Simulation summary

Crystal; Case; Functional; Remark; Initial-state In 1s binding-energy shift (relative to its element's mean in the defect-free film) [eV]; Initial-state In 1s binding-energy shift (relative to the same atom without the defect) [eV]
low-density a-InGaZnO₄ (ρ = 5.24 g/cm³); "In atom (bonded to 5 O; 3.53 Å from the defect) at an O vacancy holding one H (charge +1; as H on metal; the missing O was bonded to 1 In, 1 Ga and 1 Zn; nearest metals Zn at 1.8 Å, In at 2.0 Å, Ga at 2.8 Å, Zn at 3.0 Å and Zn at 3.3 Å)"; DFT (r2SCAN); "not checked against measurements; a learned potential made the glass; the structure isn't a minimum in HSE06; without the cell's charged background, about 0.2 eV higher per unit of positive charge; with the core hole its sign may differ"; -0.07; -0.04